Calculated properties

With r²SCAN, we obtain for an O atom (bonded to 2 In, 1 Ga and 1 Zn; 3.63 Å from the defect) at an O vacancy holding one H (charge -1; as H on metal; the missing O was bonded to 1 In, 1 Ga and 1 Zn; nearest metals In at 1.5 Å, Ga at 1.7 Å, Zn at 1.9 Å, Zn at 3.4 Å and Zn at 3.4 Å) in a-InGaZnO4 (low density, 5.24 g/cc) (remark: not checked against measurements; a learned potential made the glass; metals trap two of the electrons, and in HSE06 such forms are almost never as stable as charge +1; without the cell's charged background, about 0.2 eV higher per unit of positive charge; with the core hole its sign may differ) an initial-state contribution to the O 1s binding energy shift from the average over O atoms in the defect-free film of 0.00 eV and an O 1s binding energy shift in the initial-state approximation, relative to the same atom without the defect of 0.05 eV.